Calculated properties

When lithium iron ruthenium oxide (Li2Fe3RuO8) (#212) is calculated with a test of r²SCAN+U's magnetic order (no splitting calculated), the mean altermagnetic splitting in HSE06 is 0.000 eV. We ran a study of an altermagnet's splitting in HSE06 (with PBE+U's k-mesh correction) on FHNiO (#31) and found that its mean altermagnetic splitting in HSE06 is 0.028 eV. When Cu2O5P (#15) is calculated with a test of r²SCAN's magnetic order (no splitting calculated), the mean altermagnetic splitting in HSE06 is 0.000 eV. When RbCuCl3 (Pnma) is calculated with a test of r²SCAN's magnetic order (no splitting calculated), the mean altermagnetic splitting in HSE06 is 0.000 eV. We ran a test of r²SCAN+U's magnetic order (no splitting calculated) on FeGe2O6Zn (#15) and found that its mean altermagnetic splitting in HSE06 is 0.000 eV. We ran a study of an altermagnet's splitting in HSE06 (with r²SCAN+U's k-mesh correction) on BrClCo (#24) (remark: from a coarse k-mesh) and found that its mean altermagnetic splitting in HSE06 is 0.062 eV. When LiMn2AgSb2 (P4222) is calculated with a study of an altermagnet's splitting in HSE06 (with r²SCAN's k-mesh correction) (remark: from a coarse k-mesh), the mean altermagnetic splitting in HSE06 is 0.074 eV. We ran a study of an altermagnet's splitting in HSE06 (with r²SCAN's k-mesh correction) on NiO4Sb2 (#135) (remark: from a coarse k-mesh) and found that its mean altermagnetic splitting in HSE06 is 0.028 eV. When iron aluminum oxide (Fe2AlO4) (#74) is calculated with a test of r²SCAN+U's magnetic order (no splitting calculated), the mean altermagnetic splitting in HSE06 is 0.000 eV. We ran a test of r²SCAN+U's magnetic order (no splitting calculated) on CsCoBr3 (P63/mmc) and found that its mean altermagnetic splitting in HSE06 is 0.000 eV. When LiNiO2 (I41/amd) is calculated with a study of an altermagnet's splitting in HSE06 (with r²SCAN+U+rVV10's k-mesh correction) (remark: from a coarse k-mesh), the mean altermagnetic splitting in HSE06 is 0.022 eV. When Mn2O6Sb (#136) is calculated with a test of r²SCAN+U's magnetic order (no splitting calculated), the mean altermagnetic splitting in HSE06 is 0.000 eV. We ran a test of r²SCAN's magnetic order (no splitting calculated) on potassium niobium fluoride (KNbF5) (#15) and found that its mean altermagnetic splitting in HSE06 is 0.000 eV. We ran a test of r²SCAN+rVV10's magnetic order (no splitting calculated) on barium niobium sulfide (BaNbS3) (#194) and found that its mean altermagnetic splitting in HSE06 is 0.000 eV. We ran a test of r²SCAN's magnetic order (no splitting calculated) on rubidium manganese selenide (Rb2Mn3Se4) (#72) and found that its mean altermagnetic splitting in HSE06 is 0.000 eV. We ran a study of an altermagnet's splitting in HSE06 (with r²SCAN+U's k-mesh correction) on sodium manganese chloride (NaMnCl3) (#182) (remark: from a coarse k-mesh) and found that its mean altermagnetic splitting in HSE06 is 0.036 eV. When BrF2Fe (#20) is calculated with a study of an altermagnet's splitting in HSE06 (with r²SCAN+U's k-mesh correction) (remark: from a coarse k-mesh), the mean altermagnetic splitting in HSE06 is 0.049 eV. When LiNbO3-type NiO3Pb is calculated with a study of an altermagnet's splitting in HSE06 (with r²SCAN+U's k-mesh correction) (remark: from a coarse k-mesh), the mean altermagnetic splitting in HSE06 is 0.030 eV. When orthorhombic perovskite F3MnNa is calculated with a study of an altermagnet's splitting in HSE06 (with r²SCAN+U's k-mesh correction), the mean altermagnetic splitting in HSE06 is 0.002 eV. When NaMn2PO (P4mm) is calculated with a test of r²SCAN's magnetic order (no splitting calculated), the mean altermagnetic splitting in HSE06 is 0.000 eV. We ran a test of r²SCAN+U's magnetic order (no splitting calculated) on Cr2ClF5 (C2) and found that its mean altermagnetic splitting in HSE06 is 0.000 eV. We ran a study of an altermagnet's splitting in HSE06 (with r²SCAN+U's k-mesh correction) on chromium molybdenum fluoride (CrMoF6) (#14) (remark: from a coarse k-mesh) and found that its mean altermagnetic splitting in HSE06 is 0.010 eV. When CrFO4S (#15) is calculated with a test of r²SCAN+U's magnetic order (no splitting calculated), the mean altermagnetic splitting in HSE06 is 0.000 eV. We ran a study of an altermagnet's splitting in HSE06 (with r²SCAN+U's k-mesh correction) on cobalt fluoride (CoF3) (#141) and found that its mean altermagnetic splitting in HSE06 is 0.045 eV.